HfV₄S₅Se₅ in P3m1, at 2 GPa by rSCAN → net magnetization 0.3 μ_B/atom
YFe₂RhGe₂ in Cmmm by PBE → net magnetization 0.4 μ_B/atom
Cr₄AlC₃ in P6₃/mmc by PBE → net magnetization 0.1 μ_B/atom
VPBr, sheet, +1% biaxial strain in its plane by LDA (remark: doubtful: the smearing may have much effect on the result) → net magnetization 0.0 μ_B/atom